First-principles data

According to r2SCAN+SOC, Te substituting for Br (site 2 of 2) in Rb2TaF2Br4 in C2/m (1 in 16) has a DOS within ~0.4 eV of E<sub>F</sub> of 0.260 states/eV per atom.

According to r2SCAN+SOC, a neutral vacancy on the B sublattice in Rh<sub>2</sub>BaB<sub>2</sub> in #139 (supercell size: 25 atoms) has a DOS within ~0.4 eV of E<sub>F</sub> of 0.363 states/eV per atom.

At the TM level, Mo<sub>2</sub>WTaSe<sub>8</sub> in #8 shows a DOS within ~0.4 eV of E<sub>F</sub> of 0.314 states/eV per atom.

According to r2SCAN+D3(BJ)-ATM+SOC, TiTa2WN4 in P3m1 has a DOS within ~0.4 eV of E<sub>F</sub> of 0.237 states/eV per atom.

According to r2SCAN meta-GGA, a neutral Mn vacancy in MnPd7 in Fm-3m (32-atom cell) (remark: not the ground state) has a DOS within ~0.4 eV of E<sub>F</sub> of 0.987 states/eV per atom, a DOS spin polarization near E<sub>F</sub> of -29.58 % and a largest on-site spin moment of 4.369 μB.

At the AM05 level, BaAg2Sn2 in Fmmm shows a DOS within ~0.4 eV of E<sub>F</sub> of 0.385 states/eV per atom.

According to LAK, BiSn<sub>3</sub>Cu<sub>4</sub> in #25 has a DOS within ~0.4 eV of E<sub>F</sub> of 0.352 states/eV per atom.

At the HSE06 hybrid DFT level, In on the Mg site in Pd<sub>9</sub>MoMg<sub>2</sub> in #123 (substitution level 1/8) shows a DOS within ~0.4 eV of E<sub>F</sub> of 0.424 states/eV per atom.